{"formula": "Ti2Rh3Ga", "sg": "C2/m", "xc": "GGA-PBEsol", "atomic volume [Å^3/atom]": 14.1}